Calculated properties

compound & space group & case & theory & remark & result \\
\hline
an extra Sn atom in amorphous La2O3 & - & charge +2, Fermi level at mid-gap, mean over cells' lowest sites & HSE06 on r2SCAN geometries & not checked against measurements; a learned potential made the glass; the glass settled further in some cells; this method may prefer other sites & formation energy with μ_Sn set to the energy of an isolated Sn atom -3.89 eV \\
cubic WN & Pm$\bar{3}$m, No. 221 & Be-for-N substitution, rich limits set by the pure elements or spontaneous vacancies, ignoring other compounds & PBEsol on r2SCAN geometries & not checked against measurements & dissolution energy of Be from bulk Be (W-rich) 0.90 eV; dissolution energy of Be from bulk Be (N-rich) 1.99 eV \\
cubic ScAl & Pm$\bar{3}$m, No. 221 & S at an interstitial site, most stable site, S next to 2 Al and 4 Sc, S taken from H2S with release of H2 & DFT-r2SCAN & not checked against measurements & solution energy without ZPE correction -0.24 eV; zero-point-corrected energy of solution ΔE$_{sol}$ -0.31 eV \\
tetragonal NbAl$_3$ & I4/mmm, No. 139 & Cu-for-Al substitution, the lowest of the inequivalent sites & PBEsol on r2SCAN geometries & not checked against measurements & heat of solution of copper (references: bulk Cu and bulk Al) 0.56 eV \\